Calculated properties

DFT-r2SCAN predicts that As on Si's site next to interstitial O in alpha-quartz SiO2 (P3221) (charge +1, C1 symmetry, atom: the defect's O, with 1 O and 1 As as neighbours) has an on-site force constant (stiffest axis, with all other atoms held) of 33.8 eV/Å², an on-site force constant (middle axis, with all other atoms held) of 23.4 eV/Å² and an on-site force constant (softest axis, with all other atoms held) of 3.66 eV/Å². DFT-r2SCAN gives the Va_{Hf}-H_{i} associate in monoclinic HfO2 (charge -1, at a 3-fold site of O, C1 symmetry, atom: the defect's H, with 1 O as neighbours) (remark: the structure may be metastable in r2SCAN; the structure changed as it relaxed) an on-site force constant (stiffest axis, with all other atoms held) of 45.9 eV/Å², an on-site force constant (middle axis, with all other atoms held) of 2.65 eV/Å², an on-site force constant (softest axis, with all other atoms held) of 1.59 eV/Å² and a harmonic zero-point energy with H less that with D of 89 meV. DFT-r2SCAN predicts that H_{i} in alpha-Al2O3 (charge +1, C1 symmetry, atom: the defect's H, with 1 O as neighbours) has an on-site force constant (stiffest axis, with all other atoms held) of 34.2 eV/Å², an on-site force constant (middle axis, with all other atoms held) of 5.95 eV/Å², an on-site force constant (softest axis, with all other atoms held) of 2.85 eV/Å² and a harmonic zero-point energy with H less that with D of 91 meV. DFT-r2SCAN gives the C_{i}-H_{i} associate in diamond cubic Si (Fd-3m, #227) (charge +1, Cs symmetry, atom: the defect's C, with 1 H and 3 Si as neighbours) an on-site force constant (stiffest axis, with all other atoms held) of 36.4 eV/Å², an on-site force constant (middle axis, with all other atoms held) of 23.4 eV/Å² and an on-site force constant (softest axis, with all other atoms held) of 21.1 eV/Å². DFT-r2SCAN gives the Ge_{Si}-P_{Si} associate in β-N4Si3 (P6_3/m, #176) (charge +1, C1 symmetry, atom: the defect's P, with 4 N as neighbours) an on-site force constant (stiffest axis, with all other atoms held) of 48.3 eV/Å², an on-site force constant (middle axis, with all other atoms held) of 45.3 eV/Å² and an on-site force constant (softest axis, with all other atoms held) of 42.0 eV/Å².